* Mg2CdHg2Te5 (C222): HSE06 mean bond length at the Hg site for 4-fold coordination 2.843 Å